DFT results

Formula  Space group  Method  Remark  Total magnetic moment per atom [μ_B/atom]
NbMn8Fe3  P3m1  r²SCAN  doubtful: it relaxed to a cell whose proportions differ from the given one's by over 8%  1.66